Calculations on Ca1 Mo1 O6 Sr1 V1 [C2/c] with r2SCAN yield a calculated band gap of 0.30 eV.

With PBE0, we obtain for Ac1 Lu1 O6 Ra1 Ti1 [F$\bar{4}$3m] a magnetic moment of 0.00 μB per atom.

With phonons alone in PBEsol, with the spins held in order, at 300 K, we obtain for D03 Fe$_3$Co a phonon-limited mean free path of electrons at 300 K of 23.4 nm and a phonon-limited resistivity at 300 K of 5.67 μΩ cm.

Calculations on NiAlSi [P42/mmc] with r2SCAN yield a volume of 13.7 Å³ per atom.

Calculations on Hf3 O8 Sn1 [Immm] with r2SCAN yield a density-of-states mass of the electrons of 0.61 mₑ, a density-of-states mass of the holes of 1.93 mₑ, an electrons' least distance to the next band, among the states near their edge of 1.39 eV, an electron mass in the lightest direction of 0.40 mₑ, an electron mass in the heaviest direction of 1.31 mₑ and a distance from the electrons' edge to the other spin's of 0.00 eV.

Calculations on Ho8Th [I4/mmm] with isotropic Eliashberg theory in r²SCAN yield a superconducting temperature by isotropic Eliashberg theory in r2SCAN of 4.4 K.

With r²SCAN+rVV10, we obtain for Cu2 Li1 P3 S3 Si3 [P3$_1$] a magnetic moment of 0.00 μB per atom.

Calculations on TlInSe2 [R-3m] with HSE06 yield a calculated least direct gap of 1.09 eV. Experiment gives TlInSe2 (TlSe type, I4/mcm) a smallest direct gap of 1.36 eV (single crystal, forbidden direct transition, extrapolated to zero pressure, optical absorption).

Calculations on Ba2NiTeO6 [P-3m1] with r²SCAN+U yield a calculated band gap of 2.83 eV.

With phonons alone in r²SCAN, at 300 K, we obtain for Ca1 Ni2 Si2 [I4/mmm] (spin-orbit: if heavy) a phonon-limited resistivity at 300 K of 13.15 μΩ cm and a mean free path of electrons at 300 K in r2SCAN, with any correction for spin-orbit coupling of 7.9 nm.

Calculations on W5Si3-type Cr$_5$Si$_3$ with r2SCAN yield a bulk modulus of 139 GPa.

With Boltzmann equation in r²SCAN, with Cu's mass set to 107.9, we obtain for 2H-CuAlO2 [P63/mmc] (temperature: 300, grain: 20, mass of: Cu, mass: 107.9) a mean lattice thermal conductivity in grains of 20 nm at 300 K by the Boltzmann equation in r2SCAN, with one element's mass changed of 14.80 W/(m K).

Calculations on Na2 S5 Si1 Zn2 [P2$_1$] with r2SCAN yield a magnetic moment of 0.00 μB per atom.

Calculations on YScTe6 [Amm2] with r²SCAN+rVV10 yield a volume of 29.0 Å³ per atom.

With r2SCAN, we obtain for B2 Ta5 W4 [P4/mbm] a volume of 14.9 Å³ per atom.

With r2SCAN, we obtain for Al1 As4 Cu1 Ge1 Si1(116) [I$\bar{4}$] (remark: may be polar) a surface energy of 0.92 J/m².